{"compound": "C", "space_group": "Fd-3m", "system": "Al on C's site next to B on C's site, charge +1, spin 1/2, about Cs symmetry, nucleus: C with 3 C at 1.50 to 1.52 Å and 1 Al at 1.80 Å, 2.88 Å from the atom with the most spin, mean of 2 alike", "method": "HSE06", "remark": "probably depends on the cell's size", "isotropic ¹³C hyperfine coupling constant [MHz]": 6.35, "axial component b of the carbon-13 hyperfine tensor (A∥ = a + 2b) [MHz]": 6.91, "net unpaired spin inside the atomic Voronoi polyhedron [electrons]": 0.052, "integrated s spin density inside the atomic PAW sphere [electrons]": 0.002, "site-projected net spin of p character (PAW sphere) [electrons]": 0.035}
{"compound": "a vacancy of O at the head-to-tail 90° domain wall on (011) in polar orthorhombic (Pca21) HfO2", "system": "a twin that exchanges b and c, by the operation (a,c,b), charge 0, defect at (0.25, 0.75, 0.25) of the non-polar parent's cell, O site 3-fold in one domain and 4-fold in the other, one defect per 74 Å² of wall", "method": "PBEsol on r2SCAN+rVV10 geometries", "remark": "not checked against measurements; the wall slides freely from some places", "binding energy of the defect to the domain wall, positive for attraction [eV]": 0.221}
{"compound": "near-interface H_i at the GaN(1-100)/Si3N4 interface", "system": "5.8 Å into the GaN from interface 2, bonded to 1 Ga + 1 N at charge +1, bonded to 3 Ga at charge -1", "method": "TASK", "remark": "one site in one model; the H stays a proton, with its electrons on the stack's own atoms; the same calculation in HSE06 missed its lab check", "effective correlation energy U_eff at charge state 0 [eV]": -1.87}
{"compound": "the reaction Ni(CH3CH(CH2)CH3)(tmeda)Cl* → Ni(tmeda)Cl* + CH3CH(CH2)CH3* on Al-terminated NiAl(100)", "system": "tmeda: tetramethylethylenediamine", "method": "rev-vdW-DF2", "remark": "this method puts whole depositions too far uphill", "reaction energy for separately adsorbed reactants and products [eV]": -3.24}
{"compound": "rhombohedral yttrium oxyfluoride", "system": "N-on-O substitution (N_O)", "method": "DD-RSH-CAM", "remark": "this charge state isn't settled", "d_NN(N–Y) at q = 0 [Å]": 2.30, "N displacement from the ideal lattice site, charge state 0 [Å]": 0.06}
{"compound": "amorphous InGaZnO_x (In/Ga/Zn molar ratio 1/1/2)", "system": "mean spectrum of 8 random O atoms, melt-quench model no. 6, without defects, 1 eV smearing, energy calibration from the experimental ZnO peak position", "method": "r2SCAN with a full core hole", "remark": "such values missed their lab check; a learned potential made the glass", "oxygen K-edge photoabsorption onset (defined by σ reaching 0.25 Mb) [eV]": 531.98, "intensity-weighted mean energy of the O K-edge absorption (528–548 eV) [eV]": 538.60, "O K-edge absorption peak energy (single peak) [eV]": 534.2}
{"compound": "alpha-alumina", "space_group": "R-3c", "system": "vanadium-on-Al substitution, charge 0, spin 1, about C3 symmetry, nucleus: Al with 6 O at 1.85 to 1.99 Å, 2.69 Å from the atom with the most spin", "method": "PBEsol on HSE06 geometries", "remark": "the isotropic part lacks core polarization", "isotropic hyperfine parameter a for ²⁷Al [MHz]": -1.01, "²⁷Al dipolar hyperfine coupling b (A_∥ = a_iso + 2b) [MHz]": 0.79}
{"compound": "amorphous In-Ga-Zn oxide (In:Ga:Zn = 1:2:1)", "system": "In atom (bonded to 6 O at 2.14 to 2.29 Å), defect-free, quenched sample 7", "method": "HSE06 on r2SCAN geometries", "remark": "such values missed their lab check, which had only other elements; a learned potential made the glass", "¹¹⁵In quadrupolar coupling constant C_Q [MHz]": -149}